orthorhombic zirconium aluminum nitride Zr4AlN2 [Cmcm, No. 63]
functional: r²SCAN
field gradient Vzz (Al): 1.39 ×10²¹ V/m²
field gradient's asymmetry (Al): 0.02
quadrupole coupling size (Al): 4.92 MHz
highest NQR line (Al): 1.48 MHz
field gradient Vzz (N): -1.02 ×10²¹ V/m²
field gradient's asymmetry (N): 0.81